r²SCAN predicts that Ni9Al2Te (P4/mmm) has a total DOS at the Fermi energy calculated with SOC of 0.65 per eV per atom.
r2SCAN+rVV10 predicts that Na$_{4}$BaP$_{2}$ (#166) has a ΔE(VB1–VB2) of 0.00 eV.
r²SCAN predicts that FrZnF$_{3}$ (#221) has a density of states effective mass for electrons of 0.38 m_e, a N$_{c}$ at 300 K of 5.9e+18 cm^-3, an energy distance from the lowest conduction band to the next of 4.82 eV, a hole effective mass m$_{h}$* of 1.7 m_e, a hole DOS effective mass of 3.6 m_e and a 300 K effective density of valence-band states N$_{V}$ of 1.7e+20 cm^-3.
r²SCAN predicts that Sc$_{2}$Ni$_{12}$Si$_{7}$ (#147) has a mean Bader charge on scandium atoms of 1.61 e, a mean Bader charge on nickel atoms of -0.41 e and a mean Bader charge on silicon atoms of 0.24 e.
r²SCAN gives Y$_{2}$Cu$_{4}$AgGa$_{3}$ (#115) a 400–700 nm absorption cross section per volume of a sphere in water in the small-particle limit of 31 μm²/μm³ and a 700–1350 nm absorption cross section per volume of a sphere in water in the small-particle limit of 3.1 μm²/μm³.
r2SCAN shifted to the HSE06 gap gives Ag$_{2}$ZnAuF$_{6}$ (#2) a long-wavelength refractive index of 1.90, an electronic part of the relative permittivity (ε$_{el}$) of 3.60, a n at 589 nm of 2.04, a Δn (long-wavelength limit) of 0.140, an optical birefringence at 589 nm of 0.283 and an absorption threshold for vertical transitions at α = 1 μm⁻¹ of 2.43 eV.
r²SCAN gives Zr$_{6}$PdGa (#200) a mean Bader charge on zirconium atoms of 0.62 e, a mean Bader charge on palladium atoms of -2.12 e and a mean Bader charge on gallium atoms of -1.63 e.
r2SCAN+U gives GdCoTeO6 (P-31c) a calculated min. direct gap of 3.19 eV and a calculated E$_{g}$ (with SOC) of 3.16 eV.
r²SCAN gives Sr$_{3}$RhN$_{3}$ (#176) a Sr 4d partial density of states at the Fermi level per eV per Sr atom of 0.27, a Rh 4d partial density of states at the Fermi level per eV per Rh atom of 0.82 and a N 2p partial density of states at the Fermi level per eV per N atom of 0.43.
r²SCAN gives YAu$_{2}$Sb (#160) a total DOS at the Fermi energy calculated with SOC of 0.18 per eV per atom.
r²SCAN gives HfZnSi (Pnma) an Im ε$_{inter}$ at ħω = 3 eV of 16 and an Im ε$_{inter}$ at ħω = 5 eV of 12.
r²SCAN gives TaFeP (#62) a rigidity modulus of 158 GPa, a modulus of elasticity of 401 GPa, a Poisson's ratio ν of 0.27, a density ρ of 11.9 g cm⁻³, a bulk modulus of elasticity of 285 GPa and a Ranganathan–Ostoja-Starzewski anisotropy index of 0.11.
r2SCAN+rVV10 gives CsRbKBi (#216) a convex hull distance ΔE$_{hull}$ of 1 meV per atom, a cohesion energy of 1.81 eV atom⁻¹, a density ρ of 4.51 g cm⁻³ and a formation enthalpy with spin-orbit coupling of -0.523 eV atom⁻¹.
r2SCAN+rVV10 gives CaZn$_{2}$Br$_{6}$·6H$_{2}$O (#12) a number of electrons in occupied 4p states per Br atom of 5.6 and a Br 4p-band center vs. VBM (occupied states) of -1.16 eV.
r²SCAN predicts that BaSr$_{2}$Sb$_{2}$ (#164) has a r2SCAN E$_{g}$ w/o SOC of 1.44 eV.
r²SCAN gives Mg$_{4}$RhIrSi$_{2}$ (#187) a mean Bader charge on magnesium atoms of 1.55 e, a mean Bader charge on rhodium atoms of -2.77 e, a mean Bader charge on iridium atoms of -3.45 e and a mean Bader charge on silicon atoms of 0.01 e.
r²SCAN predicts that La$_{2}$Pt$_{4}$GaP$_{3}$ (#115) has a number of electrons in occupied 5d states per La atom of 2.2, a lanthanum 5d band centre (filled states only, Fermi level at zero) of -3.11 eV, a number of electrons in occupied 4f states per La atom of 0.2, a lanthanum 4f band centre (filled states only, Fermi level at zero) of -2.21 eV, a number of electrons in occupied 5d states per Pt atom of 8.8 and a platinum 5d band centre (filled states only, Fermi level at zero) of -4.03 eV.
r²SCAN gives MgAu$_{6}$Zn$_{6}$ (#191) a reflectivity for light of wavelength 450 nm of 72 %, a reflectivity for light of wavelength 550 nm of 76 %, a reflectivity for light of wavelength 633 nm of 77 % and a reflectivity for light of wavelength 650 nm of 77 %.
r²SCAN predicts that RhCu$_{2}$Sn$_{4}$ (#166) has a λ at the reflectance dip of 560 nm and a reflectance at the dip minimum of 59 %.
r²SCAN predicts that RuOF (#84) has a mean atoms-in-molecules (AIM) basin volume for Ru of 12.3 Å3, a mean atoms-in-molecules (AIM) basin volume for O of 10.6 Å3 and a mean atoms-in-molecules (AIM) basin volume for F of 11.6 Å3.
r²SCAN predicts that Ca$_{3}$Rh$_{2}$Ga$_{3}$ (#62) has a rigidity modulus of 23.0 GPa, a modulus of elasticity of 61.8 GPa, a Poisson's ratio ν of 0.34, a density ρ of 5.11 g cm⁻³, a bulk modulus of elasticity of 63.5 GPa and a Ranganathan–Ostoja-Starzewski anisotropy index of 0.35.
r2SCAN shifted to the HSE06 gap gives LiCu$_{2}$F$_{4}$ (#11) a principal refractive index at 589 nm (axis inclined 34° to c) of 0.06, a n (E ∥ b, λ = 589 nm) of 1.33 and a refractive index for 589 nm light polarised at an angle of 39° to the a-axis of 1.61.
r2SCAN+rVV10 gives RbLi₂Br₃ (#71) a d$_{NN}$(Li–Br) of 2.54 Å and a d$_{NN}$(Rb–Br) of 3.50 Å.
r2SCAN+U gives BaMnFeF$_{7}$ (#15) a mean atoms-in-molecules (AIM) basin volume for Ba of 23.3 Å3, a mean atoms-in-molecules (AIM) basin volume for Mn of 10.0 Å3, a mean atoms-in-molecules (AIM) basin volume for Fe of 7.2 Å3 and a mean atoms-in-molecules (AIM) basin volume for F of 13.5 Å3.